Compound; Space group; System; Functional; Result
PKU-5 (Al4B6O15); -; temperature: 300; Boltzmann equation in r2SCAN; "mean lattice thermal conductivity at 300 K by the Boltzmann equation in r2SCAN 14.89 W/(m K); lattice thermal conductivity in its worst direction at 300 K by the Boltzmann equation in r2SCAN 10.84 W/(m K); ratio of the best direction's lattice thermal conductivity to the worst's at 300 K by the Boltzmann equation in r2SCAN 2.12; mean width of the phonons, as a share of their frequency, at 300 K by the Boltzmann equation in r2SCAN 0.82 %; share of the lattice thermal conductivity that is tunnelling between modes at 300 K by the Boltzmann equation in r2SCAN 3.28 %"
GaAlGe2Si4Te2; P3m1; -; DFT-HSE06; theoretical band gap 1.27 eV